DFT results

Calculations on Ba$_{2}$Lu$_{2}$O$_{5}$ (barium lutetium oxide) [P4/mmm, No. 123] with MACE-MPA-0 (machine-learned potential) yield a V/N of 18 Å³ per atom.

Experiment gives unstrained Si3N4 (amorphous) a band gap of 5.0 eV (stoichiometric). Calculations on beta-silicon nitride (sheared by +1.12% between the [0001] and [1$\bar{1}$00] axes) with DD-RSH-CAM yield a calculated band gap of 7.0 eV.

Calculations on RbMg$_{4}$P$_{2}$Bi [R$\bar{3}$m, No. 166] with SOGGA yield a direction-averaged hole mass m$_{h}$ (harmonic mean) of 0.187 m_0.

Calculations on the Pd-In compound PdIn$_{2}$ [I4/mcm, No. 140] (+1.6% equibiaxial strain in (100)) with vdW-DF-cx yield a near-Fermi-level density of states (DOS, window half-width ≈ 0.2 eV) of 0.387 states/eV per atom.

With MACE-MPA-0+D3(BJ) (machine-learned potential), we obtain for Hg2Ga2O5 [R3m] a G$_{VRH}$ of 25.52 GPa, an E$_{Hill}$ of 71.85 GPa, a single-crystal elastic constant C11 of 159.3 GPa, a single-crystal elastic constant C12 of 116.0 GPa, a single-crystal elastic constant C13 of 88.04 GPa and a single-crystal elastic constant C33 of 282.8 GPa.

Calculations on SrCaPb2TeS3 [Pm] with DFT-HSE06 yield a V/N of 29 Å³ per atom.

Calculations on Cu$_{2}$InGaSe$_{4}$ (copper indium gallium selenide) [I$\bar{4}$2m, No. 121] with N12 yield a V/N of 23 Å³ per atom.

In experiments on Mg2GeO4 (spinel, Fd-3m), the optical gap is 5.1 eV (film, spectroscopic ellipsometry). Calculations on Mg$_{2}$GeO$_{4}$ (magnesium orthogermanate) [Fddd, No. 70] with DFT-HSE06 yield a calculated band gap of 5.0 eV.

Calculations on rutile-type tungsten dioxide (-0.5% equibiaxial strain in (100)) with revTPSS yield a near-Fermi-level density of states (DOS, window half-width ≈ 0.2 eV) of 0.237 states/eV per atom.

Calculations on MgCd$_{2}$Se$_{3}$ (magnesium cadmium selenide) [P3m1, No. 156] with DFT-PBEsol yield an enthalpy of formation of -0.8 eV per atom.

With MACE-MPA-0 (machine-learned potential), we obtain for Au$_{2}$CrO$_{2}$ (gold chromium oxide) [P$\bar{3}$m1, No. 164] (lattice fixed to that of Ag$_{2}$CrO$_{2}$) (remark: without LO-TO splitting) a maximum zone-center phonon frequency (no LO-TO splitting) of 515 cm-1.

Calculations on MnC2N2S2 [P-1] with MS1 (remark: doubtful: it includes the strain energy of another functional's geometry) yield an enthalpy of formation of 0.0 eV per atom.

With HSE12s, we obtain for CsSnSb (cesium tin antimonide) [R3m, No. 160] a calculated band gap of 0.6 eV.

With DFT-HSE06, we obtain for YCd2PO6 [R-3] a V/N of 11 Å³ per atom.

With DD-r²SCANH, we obtain for BeZnSeTe [Pmm2, No. 25] (uniaxial strain ∥ [001]: +1%) a calculated band gap of 2.6 eV.

Calculations on the Sc-Pt-Al compound Sc$_{3}$Pt$_{2}$Al [Immm, No. 71] (-1% equibiaxial strain in (001)) with DFT-HSE06 (remark: without LO-TO splitting) yield a maximum zone-center phonon frequency (no LO-TO splitting) of 370 cm-1.

With BEEF-vdW, we obtain for Cs2AgAuTe2 [P-6m2] a bulk modulus B of 21 GPa.

Calculations on WSi$_{5}$C$_{6}$ [P3m1, No. 156] with PET-OMAD-S (machine-learned potential) yield an enthalpy of formation of -0.1 eV per atom.

With rVV10, we obtain for F (fluorine) [R$\bar{3}$m, No. 166] (at 3 gigapascals) a V/N of 12 Å³ per atom.

Calculations on the Hg-Zn compound Hg$_{2}$Zn [P$\bar{3}$m1, No. 164] with optB86b-vdW yield a near-Fermi-level density of states (DOS, window half-width ≈ 0.2 eV) of 0.309 states/eV per atom.

Calculations on Cd5S4Te [P3m1] with DFT-r2SCAN (remark: doubtful: two programs disagree under PBEsol) yield a mean nearest-neighbour (NN) spacing of 2.573 Å and a c-axis lattice parameter of 34.66 Å.

With DFT-r2SCAN, we obtain for Mg$_{4}$ZnS$_{3}$Se$_{2}$ [R3m, No. 160] (+1% equibiaxial strain in (0001)) an energy difference ΔE with respect to the unstrained lattice of 1.611 meV per atom and a mean in-plane stress (negative in compression) of 1.091 GPa.

With DFT-HSE06, we obtain for the Cu-Sn-Bi compound Cu$_{4}$SnBi [F$\bar{4}$3m, No. 216] a V/N of 17 Å³ per atom.

With HISS, we obtain for SrZn2GaGe [I4mm] a V/N of 20 Å³ per atom.

With r²SCAN+D4, we obtain for BaSrZnO$_{2}$Br$_{2}$ [Cm, No. 8] (remark: doubtful) a direction-averaged hole mass m$_{h}$ (harmonic mean) of 2.271 m_0.

Calculations on AlGa$_{2}$B$_{6}$ (aluminum gallium boride) [R$\bar{3}$m, No. 166] with DFT-r2SCAN yield an enthalpy of formation of 0.3 eV per atom.

Calculations on CoGaGe (cobalt gallium germanide) [F$\bar{4}$3m, No. 216] with OFR2 yield an enthalpy of formation of -0.2 eV per atom.

With DFT-PBEsol, we obtain for MgZn2S2Se [I-4m2] a single-crystal elastic constant C13 of 56.36 GPa, a single-crystal elastic constant C33 of 88.11 GPa, a single-crystal elastic constant C44 of 34.85 GPa, a Hill-averaged Poisson ratio of 0.330, a longitudinal sound velocity v$_{l}$ (polycrystalline) of 5.111 km/s and a transverse wave speed c$_{T}$ in a polycrystalline solid of 2.573 km/s.

With DFT-r2SCAN, we obtain for Pt$_{2}$CoNiCu$_{2}$Al$_{4}$ [Cm, No. 8] an enthalpy of formation of -0.5 eV per atom.

Calculations on Y$_{6}$WO$_{12}$ (yttrium tungsten oxide) [R$\bar{3}$, No. 148] (uniaxially strained by +2.4% along [0001], zero transverse strain) with DD-RSH-CAM yield a calculated minimum direct band gap of 6.138 eV.

Calculations on Ba$_{4}$Sr$_{2}$Se$_{3}$Te$_{3}$ [P$\bar{1}$, No. 2] with DFT-HSE06 yield a calculated band gap of 2.5 eV.

With DFT-r2SCAN, we obtain for Mg$_{2}$HgO$_{3}$ (magnesium mercury oxide) [C2/m, No. 12] a maximum zone-centre phonon frequency ω$_{max}$ of the modelled cell of 707.0 cm-1.